DFT results

At the r²SCAN level, TaW₅ [Cmmm, no. 65] shows an atomic volume of 16 Å3/atom.
At the learned potential, on a structure that it relaxed and DFT didn't level, Hf₂CuAs(101̄) surface [P2₁/m, no. 11] shows a H adsorption energy from a machine-learned potential (geometry optimized with that potential, not DFT) of -0.55 eV.